At the HSE06 level, TaSi2C3 [P3m1] (+1% uniaxial strain along [0001]) (remark: without LO-TO splitting) shows a highest optical phonon frequency at Γ of 803 cm⁻¹.
At the PET-MAD-S 1.6 (machine-learned potential) level, TaTiSi₂ [No. 10] shows a cell volume per atom of 15.2 Å3/atom.
At the HSE06 level, Pb₂MgS₃ [No. 156] shows a formation energy per atom of -0.77 eV atom⁻¹.
At the MACE-MPA-0 (machine-learned potential) level, Au₃Zr₂ [No. 129] shows a cell volume per atom of 19.6 Å3/atom.
At the r2SCAN+D3(BJ) level, Sn₂GeSSe₅ [No. 156] (+3.6% shear deformation between [112̄0] and [11̄00]) shows a strain energy per atom of 3.768 meV/atom and a shear stress of 1.353 GPa.
At the LDA level, V₂W₂SSe₇ [No. 156] shows a magnetic moment of 0.13 Bohr magnetons per atom.
At the PBEsol level, Mg₄BeSe₅ [No. 82] (cell parameters taken from BeCd₄Se₅) shows a minimum optical phonon frequency ω_min at the Γ point (imaginary modes negative) of 87.86 cm⁻¹, a direction-averaged optical dielectric constant of 5.087, a polarization-averaged long-wavelength refractive index of 2.255 and a birefringence Δn (ne − no) of 0.003.
At the r2SCAN level, ScY₃Mg₂ [No. 123] (remark: without LO-TO splitting) shows a highest optical phonon frequency at Γ of 225 cm⁻¹.